Calculated properties

| Crystal | Symmetry | Case | Functional | Remark | Density of states within about 0.2 eV of the Fermi level [states/eV per atom] |
|---|---|---|---|---|---|
| V2S | P4/nmm, tetragonal | 2D sheet, 2L | rVV10 | - | 0.818 |
| Ti3Nb2C4 | C2/m, monoclinic | (001) slab, film 13.1 angstroms in thickness | r²SCAN | - | 0.501 |
| BaAgSi | Immm | (100) surface, 8.9 Å film | HSE06 | doubtful | 0.531 |
| Rh4NiZn | C2/m, monoclinic | (100) slab, film 13.0 angstroms in thickness | MS-B86bl | - | 1.431 |
| Zr2AuC | Cmcm, orthorhombic | (100) slab, film 8.1 angstroms in thickness | AM05 | - | 0.658 |
| ThPtIn | P-62m, hexagonal | (10-10) slab, film 6.5 angstroms in thickness | N12 | - | 1.217 |
| Y4ZnGa3 | Imm2, orthorhombic | (010) slab, film 10.7 angstroms in thickness | r²SCAN | - | 0.944 |
| Pd4Ag5 | I4/mmm, tetragonal | (001) slab, film 6.0 angstroms in thickness | r²SCAN | doubtful | 0.500 |